[CCSD(T)//ωB97X-D3(BJ)] the gas-phase dissociation In(SiH3) → In + SiH3 (remark: not checked against measurements): 0 K bond dissociation energy = 2.02 eV
[r²SCAN+rVV10] Ru(0001) with a top layer of composition Ru0.75Ir0.25 (remark: the program warned about an electronic state; the added element's arrangement is assumed): surface d-band centre of Ir, referenced to the Fermi energy = -2.27 eV, surface d-band centre of Ru, referenced to the Fermi energy = -1.58 eV
[LDA] Pca2₁ ZrO2 with 6.25% Sc on cation sites, compensated by vacancies on 1.56% of O sites, +2% biaxial strain relative to the polar phase's (001) plane, lowest-energy orientation for this phase, one Zr30Sc2O63 SQS cell (remark: not checked against measurements): pseudocubic lattice parameter, shortest axis = 4.949 Å, intermediate-length cell edge in the pseudocubic setting = 5.115 Å, largest pseudocubic lattice parameter = 5.305 Å
[r2SCAN] Σ73 (830)[001] symmetric tilt grain boundary in fcc Al (remark: this method missed its lab check): GB energy = 0.685 J/m^2, interface excess volume per area = 0.47 Å
[r²SCAN+rVV10] amorphous Si3N4 with 4.3 NH2 and 4.3 NH per nm², HfI4 adsorbed on a full inhibitor layer of acetic acid (bound by AcOH + NH2* → C2H3O2* + NH3; 4.3 per nm²), less one molecule per cell,, 1.16 nm² cell (remark: one patch of a glass that a learned potential made; the slab has a lower form): shortest Hf–N distance between the molecule and the surface (Hf in the molecule, N in the surface) = 2.35 Å, d_min(Hf_molecule–O_inhibitor) = 2.10 Å, h(Hf) of the precursor above the uppermost heavy atom of the unperturbed layer = -0.5 Å, net molecular charge in the adsorbed state (Bader partitioning) = 0.01 e
[one-shot HSE06 on r²SCAN+rVV10 orbitals and geometries] substrate-free Hf0.5Zr0.5O2 film 6 cation layers thick, cut parallel to the (001) plane of the antipolar Pbca crystal, indexing cell: 10.0 × 5.2 × 5.1 Å, cation order: alternating Hf/Zr planes, biaxial strain: -3%, adsorbates: none (remark: this method missed its lab check; the k-mesh can miss a band edge): IE from the bulk valence band edge (two-face mean) = 7.96 eV
[RPBE//r²SCAN+rVV10] initially clean Ge(100)-p(2×2) with buckled dimers after adsorption of 12.5 F atoms per nm², removal of one surface atom as GeF(g), lateral cell area of 1.28 nm² (remark: not checked against measurements; a rebuilt layer, which a real surface needn't reach; an upper bound): E_rem, lowest value among the sites found, any ligands sourced from the surface = 2.43 eV
[PBEsol] Y3PbC in Pm-3m, r2SCAN structure: G/A (ballistic) across (001) = 0.352 ×10¹⁵ S/m², G/A (ballistic) across (110) = 0.336 ×10¹⁵ S/m², G/A (ballistic) across (111) = 0.335 ×10¹⁵ S/m²
[r²SCAN+rVV10] Lu-substituted AlN in the layered hexagonal phase, kept flat, with Lu at 8.33% cation-site occupancy, lattice-matched in plane to wurtzite (0001), biaxially strained by +2%, one SQS supercell (Al44Lu4N48) (remark: not checked against measurements): energy relative to the wurtzite film = 259.7 meV per formula unit
[r²SCAN-D4//ωB97X-D3(BJ)] the gas-phase dissociative ionization e⁻ + FeCp(OH) → Fe(OH)⁺ + Cp + 2 e⁻ (remark: not checked against measurements): Eth (thermochemical, 0 K) = 11.24 eV
[HSE06] wurtzite Al0.75Sc0.25N in which Ti replaces 8.33% of the cations and C replaces 8.33% of the anions, no applied stress, one SQS realization with cell contents Al32Sc12Ti4C4N44 (remark: this method missed its lab check): calculated band gap (counting any defect levels) = 3.5 eV
[scalar-relativistic LDA] tin–iodine neutral-atom pair in isolation, lowest electronic state found, classical scattering, repulsive part of the potential, vs. center-of-mass energy (remark: not checked against measurements): momentum transfer cross-section σmt at a collision energy of 100 eV = 5.74 Å², momentum transfer cross-section σmt at a collision energy of 300 eV = 3.70 Å², momentum transfer cross-section σmt at a collision energy of 1000 eV = 2.10 Å², momentum transfer cross-section σmt at a collision energy of 3000 eV = 1.13 Å²
[PBEsol] 4-formula-unit SrTiO3 perovskite supercell with 1 La substituted for Sr and 1 Al for Ti, lowest arrangement found, (001) film clamped to the lattice of SrRuO3, space group P1, pseudocubic axes a ≤ b (remark: the same calculation in r2SCAN+rVV10 missed its lab check; for one orientation of the dopants; the cell is polar, so this may be a frozen ferroelectric's response; r2SCAN+rVV10 missed a lab check of how strain shifts anatase's soft mode; omits the quantum motion that keeps real SrTiO3 non-polar): ω_soft (E ∥ a) = 30 cm-1, soft-mode frequency (E ∥ b) = 30 cm-1, polar soft-mode frequency ωSM along c = 119 cm-1, soft-mode fraction of the ionic dielectric tensor component ε_ion,aa = 0.16, soft-mode dielectric strength normalised to the sum over all polar phonons (E ∥ b) = 0.55, fraction of the c-axis ionic permittivity due to the soft mode = 0.10
[r²SCAN+rVV10 with PBEsol's Born charges and ε∞] periodic stack of TiO2 and GeO2 (001) layers sharing one rutile lattice, 7/1 periodicity in cation planes, lattice fixed at its zero-stress parameters, space group C2/m, directions as in ideal rutile with a ≤ b, single domain at T = 0 K (remark: this method missed its lab check; undoped rutile TiO2 comes out much too soft): lowest principal static k-value = 147, second-largest eigenvalue of the total (electronic + ionic) dielectric tensor = 166, largest principal component of the total (electronic + ionic) static dielectric tensor = 182
[RPBE ΔSCF on r²SCAN+rVV10 geometries] adsorbate-free Cu(111), In atom (in C6H15InN; bonded to 2 C, and to 3 Cu of the surface) of reacted (3-dimethylaminopropyl)dimethylindium (split into C6H15InN (on Cu) and CH3 (on Cu)), surface concentration Γ = 1.14 nm⁻² (remark: not checked against measurements; other products may be lower): core-level In 3d5/2 binding-energy shift (relative to In bonded to 3 C and N in gaseous InMe2(dmp), after adding the adsorbate-free surface's work function) = -0.76 eV
[optB88-vdW//rev-vdW-DF2] PH3(a) → PH2(a) + H(a) on the Si-terminated (112) face of the tetragonal polymorph of MoSi2 (remark: the same calculation in rev-vdW-DF2 missed its lab check; the saddle has no imaginary mode on a rigid slab): forward activation barrier from the adsorbed reactant = 0.21 eV, ETS relative to the gas-phase reactant = -0.38 eV
[HSE06-D3(BJ)//r²SCAN+rVV10] hydroxylated hexagonal La2O3(0001) with a surface OH concentration of 10.0 × 10¹⁴ cm⁻², reaction OH* + EtSH → SEt* + H2O (surface group's replacement), 1.20 nm² slab cell (remark: not checked against measurements): energy of adsorption before reaction, with negative values for bound states = -0.65 eV
[HSE06 on r²SCAN geometries] InGaZnO4 in the amorphous state, Ga atom (bonded to 5 O; 2.99 Å from the defect) at an O vacancy holding two H (charge 0; as two H on metals; the missing O was bonded to 2 In, 1 Ga and 1 Zn; nearest metals Ga at 2.1 Å, In at 2.2 Å, Zn at 2.3 Å, In at 2.5 Å and Zn at 3.2 Å) (remark: such values missed their lab check; a learned potential made the glass): C_Q (e²qQ/h) of ⁷¹Ga = -18.0 MHz
[scalar-relativistic r²SCAN] an isolated pair of neutral Sc and In atoms, lowest electronic state found, spin-unrestricted: Nα − Nβ at R = 0.3 Å = 0.00, Nα − Nβ at R = 0.35 Å = 2, Nα − Nβ at R = 0.4 Å = 2, Nα − Nβ at R = 0.45 Å = 2, Nα − Nβ at R = 0.5 Å = 2, Nα − Nβ at R = 0.6 Å = 4
[RPBE//r²SCAN+rVV10] LaF3(0001) surface, reaction La* + F* + HI(g) → LaI* + HF(g) at a top La atom (originally bonded to 9 F), lateral cell area of 1.33 nm² (remark: not checked against measurements): reaction energy for uptake of the ligand = 0.18 eV
[ωB97M-V/C-PCM//B3LYP-D4 with no outer waters] substitution of H2O in [Fe(H2O)6]²⁺ by Cl⁻ to give [FeCl(H2O)5]⁺ in water (remark: the same calculation in ωB97M-V/SMD missed its lab check): decadic logarithm of the complexation constant at 25 °C = 6.8
[DD-RSH-CAM] beta-gallium oxide, Zn_Ga, Wyckoff position 4i, 4-fold coordinated by O, average bond length 1.85 Å (remark: a lower state may be missing; the host's gap may be too wide; this method missed its lab check): trap level Et − Ev (+/0) = 1.95 eV, trap depth Ec − Et (+/0) = 3.80 eV, trap level Et − Ev (0/-) = 2.25 eV, trap depth Ec − Et (0/-) = 3.49 eV; vs lab value: Ga2O3 (β, C2/m): defect level above the valence band 0.79 eV (film, for Zn, deep acceptor, Zn on Ga site, Mg-Zn co-doped, optical absorption)
[scalar-relativistic LDA] an isolated pair of neutral Si and Bi atoms, lowest electronic state found, relative to the separate atoms (remark: not checked against measurements; lacks spin-orbit coupling, which matters here): interaction energy ΔE_int at 1.6 Å = 8.996 eV, interaction energy ΔE_int at 1.8 Å = 1.187 eV, interaction energy ΔE_int at 2 Å = -2.245 eV, interaction energy ΔE_int at 2.2 Å = -3.449 eV
[optB88-vdW//rev-vdW-DF2] reaction Ta(N(CH3)2)5(g) + 2 SiHCl3(g) → TaSi2(s) + 5 HCN(g) + 1/2 H2(g) + 5 CH4(g) + 6 HCl(g) (remark: this method missed its lab check, putting depositions too far uphill): electronic energy change of the reaction, ΔE = 11.06 eV, thermodynamic driving force as ΔG of reaction at 200 °C, each gas at 1 bar = 0.39 eV, thermodynamic driving force as ΔG of reaction at 300 °C, each gas at 1 bar = -1.56 eV, thermodynamic driving force as ΔG of reaction at 400 °C, each gas at 1 bar = -3.50 eV
[r²SCAN+rVV10 on rev-vdW-DF2 geometries] adsorbate-free GaN(10-10), ordered monolayer of the thiol C8H18S (R-SH → RS* + H*, R = octyl, H* on a surface anion), Γ = 2.43 molecules nm⁻², 2/cell (remark: not checked against measurements): ΔE_rxn per molecule (vs uncoated surface + gas, negative if favourable) = -3.44 eV
[rev-vdW-DF2] cobalt–CH3CH(CH3)NCHCNCH(CH3)CH3 fragment on the Si-terminated CoSi2(111) surface: minimum bond length from adsorbed-species cobalt to surface silicon = 2.30 Å, shortest Co_ads–Co_surf distance = 2.52 Å, minimum bond length from adsorbed-species nitrogen to surface silicon = 1.83 Å, minimum bond length from adsorbed-species carbon to surface cobalt = 1.90 Å, minimum bond length from adsorbed-species carbon to surface silicon = 2.34 Å, r_max(C–C), adsorbate-internal bonds = 1.53 Å
[r²SCAN with a full core hole] amorphous In-Ga-Zn oxide (In:Ga:Zn = 1:1:2), O atom (neighbours Ga at 1.91 Å (which has 5 O), Zn at 2.08 Å (4 O), Zn at 2.09 Å (4 O), In at 2.21 Å (6 O); 2.25 Å from the defect) at an O vacancy (charge +2; the missing O was bonded to 1 In, 1 Ga and 2 Zn; nearest metals Zn at 1.7 Å, In at 2.3 Å, Ga at 2.5 Å, Zn at 3.1 Å and Zn at 3.3 Å), 1 eV broadening, energy scale calibrated to ZnO's measured peak (remark: not checked against measurements; a learned potential made the glass; includes a lasting rearrangement of the glass): cross section at the 1st of 3 maxima in the O K-edge NEXAFS spectrum = 0.98 Mb, peak absorption cross section at the oxygen K edge (2nd peak out of 3) = 1.19 Mb, oxygen K-edge X-ray absorption cross section at peak 3 of 3 = 0.38 Mb
[r²SCAN+rVV10] ZnEt2 adsorbed on bare RuAl(110), coverage 1.00 per nm², reacted: split into ZnC2H5 (on Ru) and C2H5 (on Ru), 1 Zn-C bond opened (remark: this method missed its lab check; other products may be lower): E_ads for reactive adsorption from the gas phase (negative if exothermic) = -2.79 eV
[LC-ωPBE-D3(BJ)/SMD//B3LYP-D4] hydrolytic cleavage of the Si–N bond of SiF2-NH in the cyclic silicon nitride cluster SiF2NH(SiH2NH)2 by aqueous acid (H3O⁺), 3 extra explicit H2O, [etchant] = 1 M, second alternative to the lowest path found, associative (remark: this method missed its lab check; rough, as a constrained structure stands in for a saddle; ωB97M-V's Si-N barriers are far below those from measured etch rates): activation free energy at 25 °C (largest rise from the reactants or any earlier minimum) = 68.7 kJ/mol
[r²SCAN on r²SCAN+rVV10 geometries] SiO2(101) (α-cristobalite, 4.9 Si–CH3 nm⁻²), surface C atom (bonded to 3 H, and to N of the adsorbate; 1.9 Å above the adsorbate-free surface's top heavy atom) beside reacted N2O (turned into CH3N2O (with CH3 from the slab, on Si)), surface concentration Γ = 0.61 nm⁻² (remark: other products may be lower): ground-state Bader charge of C = 0.31 e, C Bader charge (core-hole state, incl. hole charge) = -0.79 e
[r²SCAN-D4//ωB97X-D3(BJ)] gas-phase dissociative electron attachment e⁻ + MeOCH2CH2OMe → CH3OCH2CH2O + CH3⁻, parent molecule: 1,2-dimethoxyethane (remark: not checked against measurements): Eth (thermochemical, 0 K) = 3.24 eV
[RPBE] fcc Ir Σ5 (001) twist grain boundary containing Si, Γ = 1/0.74 atoms/nm² (remark: only its sign in r2SCAN was checked against measurements): Rice-Wang change in work of separation per solute atom, solute at its most stable site on either fracture surface (negative if embrittling) = -1.07 eV